Simulation summary

[DFT-PBEsol] Sr2Co6AlGa3 (space group P-6m2): mixing energy relative to SrCo3Ga2 and SrCo3Al2 in the P6/mmm structure = 0.371 meV per atom, VRH Poisson's ratio = 0.275, longitudinal wave velocity of the polycrystalline aggregate = 5.312 km/s, polycrystalline transverse sound velocity = 2.958 km/s, θD^el = 396.3 K